Compound & System & Theory & Remark & Mean length of the stretching bonds [Å] & Cartesian force constant between the bond's two atoms (along the bond) [eV/Å²] & Hydrogen-bond length from H to O [Å] \\
\hline
α-cristobalite SiO2(101) with 4.9 single silanols per nm² & band of the O-H stretch of weakly hydrogen-bonded OH bonded to Si (the higher in wavenumber of 2 such; one mode per cell) at the reacting site before the step Mg-O-H* + Hf(NMe2)4 → Mg-O-Hf(NMe2)3* + HNMe2 (earlier: MgCp2 binds at O-H and loses Cp as CpH, then H2O replaces the grafted group's Cp with OH, releasing CpH), 1.6 nm² cell & r²SCAN+rVV10 & other bonds also changed, which the equation doesn't show & 0.969 & 47.0 & 2.50 \\